{"formula": "ScPtAuIn", "sg": "F-43m, #216", "xc": "r²SCAN", "Sc 3d PDOS at E_F (states/eV/Sc atom)": 0.69, "Pt 5d PDOS at E_F (states/eV/Pt atom)": 0.27, "Au 5d PDOS at E_F (states/eV/Au atom)": 0.098, "In 5s PDOS at E_F (states/eV/In atom)": 0.055, "In 5p PDOS at E_F (states/eV/In atom)": 0.42}
{"formula": "Sr3PtZn", "sg": "P21/m, #11", "xc": "r²SCAN", "Sr 4d PDOS at E_F (states/eV/Sr atom)": 0.86, "Pt 5d PDOS at E_F (states/eV/Pt atom)": 0.14, "Zn 3d PDOS at E_F (states/eV/Zn atom)": 0.007}
{"formula": "Zr4Sb2AsP", "sg": "P-3m1", "xc": "r²SCAN", "Zr 4d PDOS at E_F (states/eV/Zr atom)": 0.47, "Sb 5s PDOS at E_F (states/eV/Sb atom)": 0.005, "Sb 5p PDOS at E_F (states/eV/Sb atom)": 0.041, "As 4s PDOS at E_F (states/eV/As atom)": 0.001, "As 4p PDOS at E_F (states/eV/As atom)": 0.025, "P 3p PDOS at E_F (states/eV/P atom)": 0.023}
{"formula": "Ca5LaMg6", "sg": "Immm, #71", "xc": "r²SCAN", "Ca 3d PDOS at E_F (states/eV/Ca atom)": 0.74, "La 5d PDOS at E_F (states/eV/La atom)": 1.96, "La 4f PDOS at E_F (states/eV/La atom)": 0.12}
{"formula": "Ni2Sn2Sb", "sg": "P21/m, #11", "xc": "r²SCAN", "Ni 3d PDOS at E_F (states/eV/Ni atom)": 0.40, "Sn 5s PDOS at E_F (states/eV/Sn atom)": 0.083, "Sn 5p PDOS at E_F (states/eV/Sn atom)": 0.22, "Sb 5s PDOS at E_F (states/eV/Sb atom)": 0.046, "Sb 5p PDOS at E_F (states/eV/Sb atom)": 0.42}
{"formula": "SrYPt4Si4", "sg": "P4mm, #99", "xc": "r²SCAN", "Sr 4d PDOS at E_F (states/eV/Sr atom)": 0.47, "Y 4d PDOS at E_F (states/eV/Y atom)": 0.54, "Pt 5d PDOS at E_F (states/eV/Pt atom)": 0.30, "Si 3p PDOS at E_F (states/eV/Si atom)": 0.36}
{"formula": "PaNi2H6", "sg": "P6/mmm, #191", "xc": "r²SCAN", "Pa 6d PDOS at E_F (states/eV/Pa atom)": 0.16, "Pa 5f PDOS at E_F (states/eV/Pa atom)": 1.21, "Ni 3d PDOS at E_F (states/eV/Ni atom)": 0.23, "H 1s PDOS at E_F (states/eV/H atom)": 0.017}
{"formula": "Zr6PtSn", "sg": "Pm-3, #200", "xc": "r²SCAN", "Zr 4d PDOS at E_F (states/eV/Zr atom)": 1.21, "Pt 5d PDOS at E_F (states/eV/Pt atom)": 0.18, "Sn 5s PDOS at E_F (states/eV/Sn atom)": 0.039, "Sn 5p PDOS at E_F (states/eV/Sn atom)": 0.16}
{"formula": "Ce5Si4", "sg": "P41212", "xc": "r²SCAN", "Ce 5d PDOS at E_F (states/eV/Ce atom)": 0.94, "Ce 4f PDOS at E_F (states/eV/Ce atom)": 1.15, "Si 3p PDOS at E_F (states/eV/Si atom)": 0.18}
{"formula": "Ca3LaY2Te6", "sg": "C2/m, #12", "xc": "r2SCAN+rVV10", "Ca 3d PDOS at E_F (states/eV/Ca atom)": 0.29, "La 5d PDOS at E_F (states/eV/La atom)": 1.14, "La 4f PDOS at E_F (states/eV/La atom)": 0.18, "Y 4d PDOS at E_F (states/eV/Y atom)": 1.13, "Te 5s PDOS at E_F (states/eV/Te atom)": 0.004, "Te 5p PDOS at E_F (states/eV/Te atom)": 0.065}
{"formula": "Sr2Zn3Sn5", "sg": "Ibam, #72", "xc": "r²SCAN", "Sr 4d PDOS at E_F (states/eV/Sr atom)": 0.17, "Zn 3d PDOS at E_F (states/eV/Zn atom)": 0.008, "Sn 5s PDOS at E_F (states/eV/Sn atom)": 0.064, "Sn 5p PDOS at E_F (states/eV/Sn atom)": 0.31}
{"formula": "Li3NpTi2Se6", "sg": "C2/m, #12", "xc": "r²SCAN", "Np 6d PDOS at E_F (states/eV/Np atom)": 0.058, "Np 5f PDOS at E_F (states/eV/Np atom)": 0.23, "Ti 3d PDOS at E_F (states/eV/Ti atom)": 0.86, "Se 4p PDOS at E_F (states/eV/Se atom)": 0.046}
{"formula": "YGaGe", "sg": "P3m1", "xc": "r²SCAN", "Y 4d PDOS at E_F (states/eV/Y atom)": 0.17, "Ga 4s PDOS at E_F (states/eV/Ga atom)": 0.030, "Ga 4p PDOS at E_F (states/eV/Ga atom)": 0.084, "Ge 4s PDOS at E_F (states/eV/Ge atom)": 0.026, "Ge 4p PDOS at E_F (states/eV/Ge atom)": 0.055}
{"formula": "Ni5CuAl4", "sg": "P4/mmm, #123", "xc": "r²SCAN", "Ni 3d PDOS at E_F (states/eV/Ni atom)": 0.48, "Cu 3d PDOS at E_F (states/eV/Cu atom)": 0.11, "Al 3p PDOS at E_F (states/eV/Al atom)": 0.23}
{"formula": "U2Co2In", "sg": "P4/mbm, #127", "xc": "r²SCAN", "U 6d PDOS at E_F (states/eV/U atom)": 0.43, "U 5f PDOS at E_F (states/eV/U atom)": 1.75, "Co 3d PDOS at E_F (states/eV/Co atom)": 0.51, "In 5s PDOS at E_F (states/eV/In atom)": 0.031, "In 5p PDOS at E_F (states/eV/In atom)": 0.29}
{"formula": "Mg2Ag7Sn2Sb", "sg": "Cmmm, #65", "xc": "r²SCAN", "Ag 4d PDOS at E_F (states/eV/Ag atom)": 0.048, "Sn 5s PDOS at E_F (states/eV/Sn atom)": 0.045, "Sn 5p PDOS at E_F (states/eV/Sn atom)": 0.79, "Sb 5s PDOS at E_F (states/eV/Sb atom)": 0.033, "Sb 5p PDOS at E_F (states/eV/Sb atom)": 0.53}
{"formula": "Ba2RhInN", "sg": "P4/mmm, #123", "xc": "r2SCAN+rVV10", "Ba 5d PDOS at E_F (states/eV/Ba atom)": 0.41, "Rh 4d PDOS at E_F (states/eV/Rh atom)": 0.59, "In 5s PDOS at E_F (states/eV/In atom)": 0.058, "In 5p PDOS at E_F (states/eV/In atom)": 0.98, "N 2p PDOS at E_F (states/eV/N atom)": 0.29}
{"formula": "Ti3S4", "sg": "Cmmm, #65", "xc": "r²SCAN", "Ti 3d PDOS at E_F (states/eV/Ti atom)": 1.17, "S 3p PDOS at E_F (states/eV/S atom)": 0.11}
{"formula": "BaPd3Ge2", "sg": "P6/mmm, #191", "xc": "r²SCAN", "Ba 5d PDOS at E_F (states/eV/Ba atom)": 1.28, "Pd 4d PDOS at E_F (states/eV/Pd atom)": 0.30, "Ge 4s PDOS at E_F (states/eV/Ge atom)": 0.10, "Ge 4p PDOS at E_F (states/eV/Ge atom)": 0.56}
{"formula": "SrW4O12", "sg": "Im-3m, #229", "xc": "r2SCAN+U", "Sr 4d PDOS at E_F (states/eV/Sr atom)": 0.012, "W 5d PDOS at E_F (states/eV/W atom)": 0.56, "O 2p PDOS at E_F (states/eV/O atom)": 0.041}
{"formula": "TaV5Mo4", "sg": "P4/mmm, #123", "xc": "r²SCAN", "Ta 5d PDOS at E_F (states/eV/Ta atom)": 0.87, "V 3d PDOS at E_F (states/eV/V atom)": 0.95, "Mo 4d PDOS at E_F (states/eV/Mo atom)": 0.57}
{"formula": "La5Ru3Zn2", "sg": "I213, #199", "xc": "r²SCAN", "La 5d PDOS at E_F (states/eV/La atom)": 0.42, "La 4f PDOS at E_F (states/eV/La atom)": 0.052, "Ru 4d PDOS at E_F (states/eV/Ru atom)": 0.30, "Zn 3d PDOS at E_F (states/eV/Zn atom)": 0.007}
{"formula": "LaTaSi3", "sg": "P63/mmc, #194", "xc": "r²SCAN", "La 5d PDOS at E_F (states/eV/La atom)": 0.30, "La 4f PDOS at E_F (states/eV/La atom)": 0.15, "Ta 5d PDOS at E_F (states/eV/Ta atom)": 1.03, "Si 3p PDOS at E_F (states/eV/Si atom)": 0.23}
{"formula": "FeNi5Rh4", "sg": "C2/m, #12", "xc": "r²SCAN", "Fe 3d PDOS at E_F (states/eV/Fe atom)": 0.39, "Ni 3d PDOS at E_F (states/eV/Ni atom)": 0.85, "Rh 4d PDOS at E_F (states/eV/Rh atom)": 0.81}
{"formula": "MgIr2Cu", "sg": "C2/m, #12", "xc": "r²SCAN", "Ir 5d PDOS at E_F (states/eV/Ir atom)": 1.14, "Cu 3d PDOS at E_F (states/eV/Cu atom)": 0.25}
{"formula": "Mg2Au3Ga", "sg": "P-3m1", "xc": "r²SCAN", "Au 5d PDOS at E_F (states/eV/Au atom)": 0.059, "Ga 4s PDOS at E_F (states/eV/Ga atom)": 0.12, "Ga 4p PDOS at E_F (states/eV/Ga atom)": 0.40}
{"formula": "LaYGa2", "sg": "Fm-3m", "xc": "r²SCAN", "La 5d PDOS at E_F (states/eV/La atom)": 0.44, "La 4f PDOS at E_F (states/eV/La atom)": 0.091, "Y 4d PDOS at E_F (states/eV/Y atom)": 0.49, "Ga 4s PDOS at E_F (states/eV/Ga atom)": 0.047, "Ga 4p PDOS at E_F (states/eV/Ga atom)": 0.25}
{"formula": "Hf6Ni2N", "sg": "C2/m, #12", "xc": "r²SCAN", "Hf 5d PDOS at E_F (states/eV/Hf atom)": 0.76, "Ni 3d PDOS at E_F (states/eV/Ni atom)": 0.39, "N 2p PDOS at E_F (states/eV/N atom)": 0.051}
{"formula": "HfTiGe4", "sg": "Amm2", "xc": "r²SCAN", "Hf 5d PDOS at E_F (states/eV/Hf atom)": 0.33, "Ti 3d PDOS at E_F (states/eV/Ti atom)": 0.65, "Ge 4s PDOS at E_F (states/eV/Ge atom)": 0.035, "Ge 4p PDOS at E_F (states/eV/Ge atom)": 0.11}
{"formula": "FeRh2Cu2", "sg": "R-3m, #166", "xc": "r²SCAN", "Fe 3d PDOS at E_F (states/eV/Fe atom)": 0.57, "Rh 4d PDOS at E_F (states/eV/Rh atom)": 0.69, "Cu 3d PDOS at E_F (states/eV/Cu atom)": 0.20}
{"formula": "elemental rhodium", "sg": "Cmcm, #63", "xc": "r²SCAN", "Rh 4d PDOS at E_F (states/eV/Rh atom)": 1.42}
{"formula": "Chevrel-phase CuMo3S4", "sg": "P-1, #2", "xc": "r²SCAN", "Cu 3d PDOS at E_F (states/eV/Cu atom)": 0.35, "Mo 4d PDOS at E_F (states/eV/Mo atom)": 0.99, "S 3p PDOS at E_F (states/eV/S atom)": 0.33}